We ran RPBE + transition-state theory with r²SCAN vibrations on NiSi2 (Fm-3m) (stoichiometric crystal) (remark: the same calculation in r2SCAN missed its lab check on diffusion in compounds; which defect holds an off-stoichiometry is unsure; leaves out a mechanism that could be faster) and found that its Ea(Df.u., 300 °C) for net transport of whole formula units, non-tracer is 2.66 eV, its log10[Df.u. (cm² s⁻¹)] for net mass transport of complete formula units, not tracer diffusion, at 100 °C is -34.3, its log10[Df.u. (cm² s⁻¹)] for net mass transport of complete formula units, not tracer diffusion, at 300 °C is -21.9 and its log10[Df.u. (cm² s⁻¹)] for net mass transport of complete formula units, not tracer diffusion, at 400 °C is -18.4.
We ran ωB97M-V//ωB97X-D3(BJ) on the entrance-channel complex of the gas-phase IrH(CO)4 + CH3 → Ir(CO)4 + CH4 abstraction (2S+1 = 2) (remark: not checked against measurements; strong spin-orbit coupling is left out) and found that its enthalpy relative to the separated reactants at 298 K is -0.7 kJ mol⁻¹.
We ran PBEsol ΔSCF on r²SCAN+rVV10 geometries on a Si atom (in ClHSi; bonded to H and Cl, and to 2 O of the surface) of the adsorbed product of the step O-H* + O-SiHCl2* → (O)2SiHCl* + HCl (earlier: SiHCl3 binds at O-H and loses Cl as HCl) on amorphous InGaZnO4 with 6.9 OH groups/nm² (adsorbate coverage of 0.86 per nm²) (remark: its lab check passed, but had no case like this; one small patch, and a learned potential made the glass; the surface is metastable, as it has a lower form; the product may have lower forms) and found that its EB(Si 2p3/2) (adsorbate-free surface E_vac = 0, calibrated to one experimental line) is 106.66 eV.
When ZrO2:Ba (6.25 cat%) in the monoclinic P21/c phase with compensating V_O on 3.12% of sites (εxx = εyy = -2% referred to the polar phase's (001) plane, this phase's own lowest-energy orientation, one SQS realization, Zr30Ba2O62) is calculated with PBEsol (remark: not checked against measurements), the mean static relative permittivity at constant strain is 20.3, the clamped out-of-plane static dielectric constant with the long axis normal to the film and the 2-fold axis in-plane is 17.7, the average high-frequency dielectric constant ε∞ is 5.31, the minimum principal static dielectric constant (clamped, constant strain) is 17.2, the middle eigenvalue of the static dielectric tensor at fixed strain is 21.5 and the largest eigenvalue of the static dielectric tensor at fixed strain is 22.0.
We ran r2SCAN on ZB ZnO containing 8.33% cadmium (cation basis) (0 GPa, Zn44Cd4O48 quasirandom supercell, single configuration) (remark: not checked against measurements) and found that its a-axis lattice constant is 4.593 angstrom.
We ran optB88-vdW//rev-vdW-DF2 on the CHCF/Ir(111) adsorption system (remark: the same calculation in rev-vdW-DF2 missed its lab check on binding energies) and found that its ΔG of adsorption at 200 °C and a pressure of 10 Pa, harmonic adsorbate model is -2.28 eV, its ΔG of adsorption at 300 °C and a pressure of 10 Pa, harmonic adsorbate model is -2.01 eV and its ΔG of adsorption at 400 °C and a pressure of 10 Pa, harmonic adsorbate model is -1.74 eV.
We ran DD-PBE0 on HSE06 geometries on a tin atom occupying an aluminum lattice site (Sn_Al) in alpha-Al2O3 (charge 0, spin 1/2, about C3 symmetry, nucleus: O with 4 Al at 1.82 to 2.00 Å, 4.21 Å from the atom with the most spin, mean of 3 alike) (remark: this charge is never the stable one) and found that its a_iso(¹⁷O) is -6.89 MHz, its electron–nuclear dipolar coupling constant T for ¹⁷O (A∥ = A_iso + 2T) is -0.88 MHz and its net unpaired spin inside the atomic Voronoi polyhedron is 0.005 electrons.
We ran r²SCAN-D4//ωB97X-D3(BJ) on gaseous Si2H5(NiPr2) (name: (diisopropylamino)disilane) and found that its adiabatic ionization potential is 7.21 eV.